| Crystal | Space group | Case | Functional | Result |
|---|---|---|---|---|
| vanadium aluminium carbide MAX phase | P6₃/mmc | -1% biaxial strain in the (10-10) plane | PET-OMAD-S (machine-learned potential) | E_strained − E_unstrained 2.534 meV atom⁻¹; average in-plane stress (tensile positive) -3.721 GPa |
| BeAt₂ | C2/c | - | optPBE-vdW | atomic volume 39 Å³/atom |
| TaNi3 | Pm-3m | - | PBEsol+DMFT | largest long-lived d-shell local moment in the paramagnetic state 0.109 μB; largest instantaneous d-electron local moment 1.050 μB; quasiparticle mass renormalization 1.181 |
| ordered Ge₀.₅Si₀.₅O₂ | Cmmm | +3% shear strain between [001] and [100] | DFT-HSE06 | calculated lowest direct bandgap 5.252 eV |